Calculated properties

oxygen vacancy near the GeO₂/Ge(110) interface, within a-GeO₂, 2.0 Å beyond interface 1, first shell of 2 Ge by r²SCAN (remark: one site in one model; shallow levels aren't counted) → most stable charge state over the full Ge bandgap 0.00 e